{"compound": "m-HfO2", "system": "C-S pair (C_O–S_O)", "method": "r2SCAN", "remark": "a level of C_O–S_O may be missing", "metastable trap level Et − Ev (+3/+2) [eV]": 1.42, "metastable trap level Et − Ev (0/-1) [eV]": 3.39, "metastable trap level Et − Ev (-1/-2) [eV]": 2.65}